Calculated properties

According to r²SCAN, Li2HfTiPt2Ga2 in P-4m2 has an energy of formation of -0.88 eV per atom.
According to r²SCAN, FeCu2 in I4/mmm has an energy of formation of 0.10 eV per atom.
At the r²SCAN+rVV10 level, BeIn2I4 in P21 shows an energy of formation of -0.56 eV per atom.
According to r²SCAN+rVV10, K3HBrCl in P21/m has an energy of formation of -1.50 eV per atom.
At the r²SCAN+U level, EuMn2O3 in P-3m1 shows an energy of formation of -2.27 eV per atom.
At the r²SCAN level, MgNi2Sn4 in R-3m shows an energy of formation of -0.17 eV per atom.
According to r²SCAN+rVV10, InTi4Te8 in R-3m has an energy of formation of -0.74 eV per atom.
According to r²SCAN, SrMg2ZnSn in I4mm has an energy of formation of -0.39 eV per atom.
At the r²SCAN level, RbCu2F4 in I41/a shows an energy of formation of -1.99 eV per atom.
At the r²SCAN+rVV10 level, Rb2NaGaSb2 in Ibam shows an energy of formation of -0.57 eV per atom.
At the r²SCAN level, Zr3Ni2Pt2As4 in Pm shows an energy of formation of -0.90 eV per atom.
According to r²SCAN, inverse Heusler Mn2NiGa in F-43m has an energy of formation of -0.26 eV per atom.